Computed values

## Ag₃BO₃ (space group R-3c, rhombohedral), temperature: 300
Boltzmann equation in r²SCAN results
mean width of the phonons, as a share of their frequency, in r2SCAN at 300 K: 9.1 %

## SiC (space group Pnnm, orthorhombic)
HSE06 results
formation energy: -0.23 eV per atom
measured: SiC (cubic, beta, F-43m): formation enthalpy = -65.3 kJ/mol (298.15 K)

## Ag2AuTaTe4 (space group P-42m), (100) surface
r²SCAN+rVV10 results
surface energy: 0.41 J/m²

## TlCuO (space group Cmcm)
r²SCAN+U results
theoretical band gap: 0.73 eV

## GeS₂ (space group Pbam, orthorhombic)
r²SCAN+rVV10 results
density: 3.16 g/cm³
cohesive energy: 3.76 eV/atom
measured: GeS2 (orthorhombic, Fdd2): density = 3.01 g/cm³ (298 K); GeS2 (phase not stated): cohesive energy = 3.63 eV per atom (heats of formation)

## Li2MgTaNb3O8 (space group R-3m)
HSE06 results
net magnetic moment: 0.00 μB per atom

## Sc₈O₇ (space group Fm-3m, cubic), spin-orbit: if heavy
linear response in r²SCAN results
electron-phonon coupling λ: 1.48

## Zn₂TiSnN₄ (space group Pmn2₁, orthorhombic), (010)-oriented surface
r²SCAN results
surface energy: 1.00 J/m²

## CdSiTe3 (space group P-31m)
r²SCAN+D3 results
bulk modulus: 30 GPa

## LiBaN (space group Pca2₁, orthorhombic)
r²SCAN+rVV10 results
energy above competing phases: 25 meV/atom

## Mg₈Ni₃Mn₂O₁₃ (space group P-1, triclinic)
r²SCAN+U results
formation energy: -2.46 eV per atom

## Hf₂CdN (space group P6₃/mmc, hexagonal)
r²SCAN results
bulk modulus: 144 GPa

## CaB₂O₄ (space group P-3c1, trigonal)
r²SCAN results
theoretical band gap: 5.46 eV

## CuCl₂ (space group Pbca, orthorhombic)
r²SCAN results
highest vibration at Γ, without the longitudinal shift: 307 cm⁻¹
share of the strongest infrared line in the strength of all: 42 %
strength of the strongest infrared line: 109 km/mol per formula unit
strength per volume of all the infrared lines: 3.91 km/mol per Å³
frequency of the strongest infrared line: 249 cm⁻¹

## YZr2N3 (space group I4/mmm), (110) surface
r²SCAN results
work function: 1.80 eV

## AlTiTaO₆ (space group Pc, monoclinic)
BEEF-vdW results
net magnetic moment: 0.00 μB per atom

## W₂Mn₃Si (space group P6₃/mmc, hexagonal)
r²SCAN results
bulk modulus: 253 GPa

## NiMnCr₂O₆ (space group R3, rhombohedral), temperature: 300, mass of: Mn, mass: 72.6
Boltzmann equation in r²SCAN+U, with Mn's mass set to 72.6 results
remark: without scattering by spins
mean lattice thermal conductivity at 300 K by the Boltzmann equation in r2SCAN+U, with one element's mass changed: 26.68 W/(m K)
lattice thermal conductivity in its best direction at 300 K by the Boltzmann equation in r2SCAN+U, with one element's mass changed: 28.21 W/(m K)
lattice thermal conductivity in its worst direction at 300 K by the Boltzmann equation in r2SCAN+U, with one element's mass changed: 25.92 W/(m K)
ratio of the best direction's lattice thermal conductivity to the worst's at 300 K by the Boltzmann equation in r2SCAN+U, with one element's mass changed: 1.09
mean lattice thermal conductivity with one isotope of each element at 300 K by the Boltzmann equation in r2SCAN+U, with one element's mass changed: 27.09 W/(m K)
lattice thermal conductivity along a at 300 K by the Boltzmann equation in r2SCAN+U, with one element's mass changed: 25.92 W/(m K)

## Y₃Zr₉Pt₉Au₃Sb₁₆ (space group P1, triclinic)
r²SCAN results
volume: 21.8 Å³ per atom

## RbHg₂AlTe₄ (space group P3₁21, trigonal)
r²SCAN results
volume: 37.3 Å³ per atom

## CaScB3O7 (space group P21)
r²SCAN results
density: 3.63 g/cm³
energy above competing phases: 14 meV/atom
cohesive energy: 6.78 eV/atom

## Ta₅S₈ (space group P6₃/mmc, hexagonal)
r²SCAN results
bulk modulus: 104 GPa

## KSr₃Hf₂Nb₂O₁₂ (space group P-4m2, tetragonal)
r²SCAN results
net magnetic moment: 0.00 μB per atom

## ZnSiAs2 (space group R3m)
r²SCAN+rVV10 results
shear modulus: 36 GPa
Young's modulus: 92 GPa